First-principles data

Q: What does hybrid DFT (HSE06) give for a vanadium-for-B substitution in cubic BN (No. 216) (charge -1, spin 3/2, about C3v symmetry, nucleus: B with 4 N at 1.50 to 1.59 Å, 2.57 Å from the atom with the most spin, mean of 3 alike) (remark: the sign means little, as η is near 1)?
A: The boron-11 quadrupole coupling constant (QCC) is 0.49 MHz and the nuclear quadrupole coupling asymmetry η is 0.92.